{"formula": "CdZn2SeTe2", "sg": "I-4m2", "case": "(100) surface, 8.6 Å film", "xc": "DFT (r2SCAN)", "valence band maximum below the vacuum level [eV]": 5.45}
{"formula": "cesium hexachlororuthenate(IV)", "sg": "Fm-3m, #225", "case": "(110) slab, film 10.7 angstroms in thickness", "xc": "AM05", "E_vac − E_F [eV]": 5.38}
{"formula": "Ca2SnGeTe4", "sg": "P2/m, #10", "xc": "hybrid DFT (HSE06)", "calculated maximum gap around the Fermi energy [eV]": 1.611, "calculated energy separation between the highest filled and lowest empty states [eV]": 1.611}
{"formula": "Sc3MnAl3Si2", "sg": "P31m, #157", "case": "substitutional tin impurity at the silicon site, site fraction 1/6", "xc": "DFT (r2SCAN)", "remark": "not the ground state; doubtful: the cells may differ in a second way, such as a distortion that only some of them made, so their differences needn't come from the stated change", "DOS near E_F (about ±0.4 eV) [states/eV per atom]": 0.437, "spin polarization P close to the Fermi level [%]": -26.61, "highest spin moment of any atom [μB]": 2.608}
{"formula": "PuCo2Si2", "sg": "Fmmm, #69", "case": "neutral cobalt antisite on the plutonium site, 30-atom simulation cell", "xc": "rVV10", "DOS near E_F (about ±0.4 eV) [states/eV per atom]": 1.260, "spin polarization P close to the Fermi level [%]": 16.18, "net magnetic moment of the simulation cell (spin only) [μB]": 4.72, "highest spin moment of any atom [μB]": 4.637}
{"formula": "NbMoO4", "sg": "I-4m2, #119", "case": "neutral niobium-site vacancy, 30-atom simulation cell", "xc": "DFT (r2SCAN)", "DOS near E_F (about ±0.4 eV) [states/eV per atom]": 0.380}
{"formula": "Mn2VS4(001) surface", "sg": "C2/m, #12", "case": "film 5.2 angstroms in thickness", "xc": "DFT (PBEsol)", "DOS near E_F (about ±0.2 eV) [states/eV per atom]": 0.637, "spin polarization P close to the Fermi level [%]": 22.53, "highest spin moment of any atom [μB]": 1.827}
{"formula": "PtGeSb", "sg": "P21/c", "case": "(001) surface, 11.7 Å film", "xc": "hybrid DFT (HSE06)", "E_vac − E_F [eV]": 4.64}